DFT results

Compound	Symmetry	System	Method	Remark	Result
SiCl₂OH* on tetragonal MoSi₂(110) (Mo/Si termination)	-	-	rev-vdW-DF2	some starts fell apart, so it may be short-lived	sum of net atomic Bader charges over the adsorbate -0.63 e; work function change upon adsorption at one adsorbate per 1.25 nm² 0.09 eV; upper end of the adsorbate's harmonic vibrational spectrum 3696 cm⁻¹
AlMe2Cl adsorbed on fluorinated monoclinic HfO2(001), with 7.6 bridging F per nm²	-	not dissociated, surface concentration 0.95E14 cm-2	r2SCAN+rVV10	one of several forms of this termination; the surface is metastable, as it has a lower form	shortest interfacial Cl-Hf bond, adsorbate Cl to substrate Hf 2.60 Å; shortest interfacial Al-O bond, adsorbate Al to substrate O 1.86 Å; maximum adsorption-induced Al–Cl bond length change 0.206 Å; maximum adsorption-induced Al–C bond length change 0.015 Å
gas-phase reaction AlMe2(iPr) → AlHMe2 + propene	-	-	CCSD(T)//PBE0-D3(BJ)	not checked against measurements	enthalpy of reaction at 298 K 95.8 kJ mol⁻¹
the reaction Ru(dmbd)(CO)3* → Ru(CH3C(CH2)C(CH2)CH2)(CO)3* + H* on Ru/Si-terminated CsCl-type RuSi(110)	-	dmbd: 2,3-dimethylbutadiene	harmonic transition-state theory on RPBE//rev-vdW-DF2	-	log10 of the reverse reaction rate per site in s⁻¹ at unit coverages and 300 °C 7.1; log10 of the reaction probability per incident gas molecule at 300 °C -19.4
amorphous In-Ga-Zn-O (In:Ga:Zn = 5:1:6)	-	Zn atom (neighbours O at 1.91, 1.93, 1.97 and 2.33 Å; nearest metal Zn at 2.84 Å; 2.9 Å from the defect) at interstitial H (charge +1; as a hydroxyl; nearest metals Zn at 2.6 Å, In at 2.7 Å, In at 2.7 Å, In at 2.9 Å and Zn at 2.9 Å)	r2SCAN	not checked against measurements; a learned potential made the glass; without the cell's charged background, about 0.2 eV higher per unit of positive charge; with the core hole its sign may differ	initial-state Zn 1s binding energy relative to the average for zinc in the defect-free film 0.27 eV; initial-state Zn 1s core-level shift (CLS) from the same atom's binding energy in the pristine structure -0.34 eV
alpha-quartz SiO₂	P3₂21	Te-on-O substitution, spin-polarized, total moment 2 μB at charge state +2 and 1 μB at charge state +1, not the lowest-energy structure but a metastable one at charge state +2	DD-r2SCAN	one vibration describes it poorly; such values missed their lab check	dimensionless Huang–Rhys coupling constant S for the defect relaxing in charge state +2 from its charge +1 geometry 45; effective vibrational energy ħΩ of the charge +2 state along the +2/+1 configuration coordinate 52 meV; dimensionless Huang–Rhys coupling constant S for the defect relaxing in charge state +1 from its charge +2 geometry 44; effective vibrational energy ħΩ of the charge +1 state along the +2/+1 configuration coordinate 31 meV; photoluminescence linewidth at 0 K for recombination of a valence-band hole with the defect in charge state +1 0.52 eV
aqueous [Sn(C5H7O2)(H2O)2]⁺	-	distorted seesaw, singlet, ligand bound by 2 carbonyl O; ligand, in any protonation state: acetylacetonate	ωB97M-V/SMD//B3LYP-D4 with no outer waters	-	Sn charge in Knizia's intrinsic atomic orbital scheme 1.19 e; intrinsic atomic orbital charge on the acetylacetonate ligand -0.44 e; average net charge per water ligand from IAO population analysis 0.13 e; IAO charge on the most positive H 0.429 e
Ir on Pt's site beside a vacancy of S in free-standing monolayer 1T-PtS2	-	-	r2SCAN+rVV10 + SOC	such values missed their lab check	E(-1/-2) - E_VBM 2.79 eV; E_CBM - E(-1/-2) -0.77 eV; charge-state transition energy E(-1/-2) on the absolute vacuum scale -3.81 eV
YAl₃N₄	Cm	Zn-on-Y substitution, chemically ordered alloy	HSE06	a charge may not be stable; not checked against measurements	0–0 transition energy for electron capture starting from charge state 0 2.59 eV; d_FC (electron capture, initial charge state 0) 0.77 eV; average phonon energy for electron capture in charge state 0 68 meV; lower bound to the Huang-Rhys S factor for electron capture at a centre in charge state 0 11.3; configuration-coordinate crossing-point barrier for electron capture by the 0 charge state 1.08 eV; free-to-bound emission peak (radiative electron capture, initial q = 0) 1.82 eV
gaseous RuCl4⁺	-	cation of: ruthenium tetrachloride	ωB97M-V//ωB97X-D3(BJ)	-	ground state multiplicity M 2
GaSb-I	-	Ni at an interstitial site, atoms exchanged with reservoirs of the pure elements	r2SCAN+rVV10 with HSE06 band edges	an unsure finite-size correction; a lower state may be missing; not checked against measurements	formation energy with the Fermi level at midgap 1.43 eV; equilibrium charge state for a mid-gap Fermi level 0.00 e
the gas-phase dissociative electron attachment e⁻ + NiCl2(SMe2) → NiCl2⁻ + Me2S	-	-	ωB97M-V//ωB97X-D3(BJ)	not checked against measurements	thermochemical reaction threshold ΔE(0 K) -1.86 eV
amorphous In-Ga-Zn-O (In:Ga:Zn = 2:1:1)	-	In atom (with a share of the trapped electrons; neighbours O at 2.09, 2.13, 2.18 and 2.41 Å; nearest metal In at 2.86 Å; 1.47 Å from the defect) at an O vacancy (charge 0; the missing O was bonded to 3 In and 1 Ga; nearest metals In at 1.5 Å, In at 1.9 Å, Ga at 2.4 Å, In at 2.8 Å and Zn at 3.2 Å)	LAK ΔSCF on r2SCAN geometries	not checked against measurements; a learned potential made the glass; includes a lasting rearrangement of the glass	In 3d core-level binding energy shift relative to the In average in the defect-free film -0.23 eV
adsorbed WCl₆ on the clean (001) surface of C54-TiSi₂	-	coverage 0.64 per nm², reacted: split into WCl3 (on Si and Ti) and 3 × Cl (on Ti), 3 W-Cl bonds opened	optB88-vdW	not checked against measurements; the thin slab distorts; the surface is metastable, as it has a lower form; other products may be lower	reactive adsorption energy from the gas (negative if exothermic) -8.58 eV
amorphous In-Ga-Zn-O (In:Ga:Zn = 1:1:2)	-	O atom (neighbours Ga at 1.82 Å (which has 4 O), Zn at 1.90 Å (5 O), Zn at 2.03 Å (4 O), Zn at 2.22 Å (5 O)), defect-free quenched configuration #4	r2SCAN ΔSCF	not checked against measurements; a learned potential made the glass	O 1s core-level binding energy shift relative to the O average in the defect-free film -0.49 eV
wurtzite-structure Al₀.₆₇Sc₀.₃₃N containing 8.33 at.% zinc and 8.33 at.% titanium relative to total cations	-	zero stress, single Al₂₄Sc₁₆Ti₄Zn₄N₄₈ SQS, monodomain state	r2SCAN	the same calculation in r2SCAN+rVV10 missed its lab check; functionals disagree widely	d33,f piezo coefficient of a clamped thin film (c-axis direction) 16.49 pm/V
amorphous In-Ga-Zn-O (In:Ga:Zn = 1:2:1)	-	O atom (neighbours Ga at 1.88 Å (which has 4 O), Ga at 1.93 Å (4 O), In at 2.11 Å (6 O), In at 2.51 Å (6 O); 2.37 Å from the defect) at an O vacancy holding one H (charge -1; as H on metal; the missing O was bonded to 1 In and 2 Ga; nearest metals In at 1.6 Å, Ga at 1.7 Å, Ga at 2.0 Å, Zn at 3.4 Å and In at 3.8 Å)	r2SCAN ΔSCF	not checked against measurements; a learned potential made the glass; metals trap two of the electrons, and in HSE06 such forms are almost never as stable as charge +1; without the cell's charged background, about 0.2 eV higher per unit of positive charge	O 1s core-level binding energy shift relative to the O average in the defect-free film -0.47 eV
Al-terminated γ-TiAl(110) surface with adsorbed Al(N(CH₃)₂)F₂	-	-	rev-vdW-DF2	-	length of the longest Al-F bond within the adsorbed species 1.85 Å
Al substituting for one Ta atom at a depth of 1.3 Å in Al-terminated Al₃Ta(110)	-	-	RPBE on rescaled rev-vdW-DF2 geometries	the same calculation in rev-vdW-DF2 missed its lab check on pure metals	substitution energy E_sub (Al on the Ta site, elemental solid reference states) 1.41 eV; seg. energy (ref. like site at depth 4.0 Å, negative favors this site) -0.46 eV
dissociative ionization of gaseous HOCH₂CH₂OH by electron impact to give CH₂CH₂OH + OH⁺ + 2 e⁻	-	parent molecule: ethylene glycol	CCSD(T)//ωB97X-D3(BJ)	-	thermochemical reaction threshold ΔE(0 K) 16.97 eV
H2S adsorbed on Mo(110), with half a layer of O in threefold hollows (2×1)	-	coverage 0.89 per nm², intact	vdW-DF2	not checked against measurements; at best metastable, as a reacted form is lower in r2SCAN+rVV10	binding energy to the surface (negative if bound) -0.49 eV
a 6-atom Ta cluster on bare β-Mo2N(001)	-	lowest flat-lying form	PBEsol	-	min. d(Ta–Ta), intracluster 2.61 Å; nearest-neighbour distance to surface N 1.99 Å; cluster net charge from Bader analysis 1.80 e; cluster net spin magnetic moment from Hirshfeld analysis 0.0 μB; cluster adhesion energy referenced to the unrelaxed gas-phase cluster in its supported shape (positive means bound) 23.24 eV
gas-phase reaction Ru(chd)(CO)2 + Si(OOH)(OSiH3)3 → RuH(OOSi(OSiH3)3)(chd)(CO)2	-	second reactant: a molecular model of a hydroperoxide; surface modeled: silica; chd: 1,3-cyclohexadiene	PW6B95-D3(BJ)//ωB97X-D3(BJ)	not checked against measurements	enthalpy of the singlet transition state relative to the separated reactants at 298 K 51.1 kJ mol⁻¹
3C-SiC	F-43m	Gd on C's site, charge +3, Gd relaxed off the site, no free-carrier scattering	r2SCAN + T-matrix and Boltzmann transport	this method missed its lab check on dopants that give free carriers; the defect's scattering is probably a little low; may not be converged in the phonon mesh	critical defect concentration for a 10% drop in κ_L at 300 K 1.4e+18 per cm³; critical defect concentration for a 50% drop in κ_L at 300 K 2.2e+19 per cm³